First-principles data

r²SCAN gives PbV6S8 [P1] a D_calc of 4.90 g/cc, an energy relative to the most stable decomposition products of 44 meV/atom, a cohesive energy E_c of 4.80 eV/atom and a DOS at E_F of 0.27 per eV per atom.

Experimentally, V3B4 (Immm) has a density of 5.44 g/cm³ (D7b, Mn3B4 type, X-ray density). r²SCAN gives V3B4 [Immm, No. 71] a D_calc of 5.51 g/cc, a cohesive energy E_c of 6.42 eV/atom and a DOS at E_F of 0.377 per eV per atom.

r2SCAN+rVV10 gives NaLiMg2Cl6 [C2/m] a D_calc of 2.22 g/cc, an energy relative to the most stable decomposition products of 3 meV/atom and a cohesive energy E_c of 3.61 eV/atom.

r²SCAN predicts that scheelite-type AgTcO4 [I41/a, No. 88] has a D_calc of 5.52 g/cc, an energy relative to the most stable decomposition products of -154 meV/atom and a cohesive energy E_c of 4.64 eV/atom.

r2SCAN+rVV10 gives InHf2Te4 [R3m, No. 160] a D_calc of 7.76 g/cc, an energy relative to the most stable decomposition products of 72 meV/atom, a cohesive energy E_c of 4.49 eV/atom and a DOS at E_F of 0.43 per eV per atom.

r2SCAN+D4 predicts that ZrNBr [R-3m] has a D_calc of 5.41 g/cc and an energy relative to the most stable decomposition products of -181 meV/atom.

In experiments on SrCrO4 (monoclinic, P21/c), the density is 3.84 g/cm³. r2SCAN+rVV10 gives SrCrO4 [P21/m, No. 11] (treated as non-magnetic) a D_calc of 3.95 g/cc and a cohesive energy E_c of 5.39 eV/atom.

r²SCAN gives ErAl2Si2 [P-3m1, No. 164] a D_calc of 4.70 g/cc, an energy relative to the most stable decomposition products of 3 meV/atom and a DOS at E_F of 0.29 per eV per atom.

LDA predicts that LaSb2O4Cl [P4/mmm] has a D_calc of 6.34 g/cc.

As measured, LiAlH4 (monoclinic, P21/c) has a density of 0.917 g/cm³. rev-vdW-DF2 predicts that β-LiAlH4 has a D_calc of 1.18 g/cc and an energy relative to the most stable decomposition products of 17 meV/atom.

r2SCAN+D4 predicts that ThNCl [P4/nmm, No. 129] has a D_calc of 8.07 g/cc and an energy relative to the most stable decomposition products of -323 meV/atom.

vdW-DF-cx predicts that SrGeCl4 [P2/c, No. 13] has a D_calc of 3.17 g/cc.

r²SCAN predicts that NiCuZn [C2/m, No. 12] has a D_calc of 8.97 g/cc, a cohesive energy E_c of 3.46 eV/atom and a DOS at E_F of 0.37 per eV per atom.

r2SCAN+rVV10 predicts that BaMgZnCl6 [Pc, No. 7] has a D_calc of 3.16 g/cc, an energy relative to the most stable decomposition products of 48 meV/atom and a cohesive energy E_c of 3.69 eV/atom.

GGA-PBE predicts that LiCaHf2Sn2 [P-4m2] has a D_calc of 7.62 g/cc, an energy relative to the most stable decomposition products of 255 meV/atom, a cohesive energy E_c of 3.98 eV/atom and a DOS at E_F of 0.61 per eV per atom.

r²SCAN gives HfPd3 [Pm-3m] a D_calc of 13.10 g/cc, an energy relative to the most stable decomposition products of 16 meV/atom, a cohesive energy E_c of 5.53 eV/atom and a DOS at E_F of 0.13 per eV per atom.